zinc titanium fluoride ZnTiF₆ (R3̄) by LDA (remark: doubtful: it includes the strain energy of another functional's geometry) -> ΔHf -3.2 eV atom⁻¹
Pb₄SnSe₃TeS (Pm) by LDA (remark: doubtful: it includes the strain energy of another functional's geometry) -> ΔHf -0.5 eV atom⁻¹
Pb4Sn2Te5Se (C2/m) by WC (remark: doubtful: it includes the strain energy of another functional's geometry) -> ΔHf -0.4 eV atom⁻¹
Zn3CdGe4N8 (P1) by vdW-DF-C09 (remark: doubtful: it includes the strain energy of another functional's geometry) -> ΔHf -0.4 eV atom⁻¹
Ga₂AlPAs₂ (Imm2) by HSE06 -> ΔHf -0.5 eV atom⁻¹
Cs2InCrCl6 (Fm-3m) by MACE-MPA-0 (machine-learned potential) (remark: not the ground state) -> ΔHf -1.6 eV atom⁻¹
intermetallic Y₂CuAl₃ (Cm) by r2SCAN+SOC -> ΔHf -0.5 eV atom⁻¹
intermetallic Au₁₂Cu₃Zn (P4/mmm) by MACE-MPA-0 (machine-learned potential) -> ΔHf 0.0 eV atom⁻¹
gold indium antimonide AuIn₄Sb (R3̄m) by r2SCAN -> ΔHf -0.1 eV atom⁻¹
SrRh₂SiAs (I4mm) by r2SCAN -> ΔHf -0.9 eV atom⁻¹
indium iron cobalt nitride In₂FeCo₉N₃ (P3̄m1) by PBEsol -> ΔHf -0.1 eV atom⁻¹
BaCa₂MgSn₂O₈ (P3̄) by LDA (remark: doubtful: it includes the strain energy of another functional's geometry) -> ΔHf -2.7 eV atom⁻¹
intermetallic AuIn₈ (I4/mmm) by r2SCAN -> ΔHf 0.0 eV atom⁻¹
Ag₂TlAsS₄ (I222) by PBEsol -> ΔHf -0.1 eV atom⁻¹
Ba4MgCd3 (Im-3m) by r2SCAN -> ΔHf -0.3 eV atom⁻¹
intermetallic HoCd₂ (P6/mmm) by SevenNet-l3i5 (machine-learned potential) -> ΔHf -0.3 eV atom⁻¹
KCNSe (Pbcm) by PET-OMAD-S (machine-learned potential) -> ΔHf -0.3 eV atom⁻¹
intermetallic Y₄ZnAl₃ (P4/mmm) by LDA -> ΔHf -0.4 eV atom⁻¹
Sc₂ZrCoCu₂Al₃ (Amm2) by HSE06 -> ΔHf -0.4 eV atom⁻¹
lanthanum silver copper germanide LaAgCuGe₂ (I4̄m2) by r2SCAN -> ΔHf -0.5 eV atom⁻¹
Rb3Li2I5 (Immm) by r2SCAN+D3(BJ)-ATM -> ΔHf -1.8 eV atom⁻¹
intermetallic ScTiIrNi (F4̄3m) by MACE-MPA-0 (machine-learned potential) -> ΔHf -0.7 eV atom⁻¹
intermetallic Nb₂FePtSn₂ (I4̄2d) by HSE06 -> ΔHf -0.3 eV atom⁻¹
intermetallic Hf₃TiBi₄ (Pmmn), two-dimensional crystal, number of layers: 1 by LDA (remark: doubtful: it includes the strain energy of another functional's geometry) -> ΔHf -0.1 eV atom⁻¹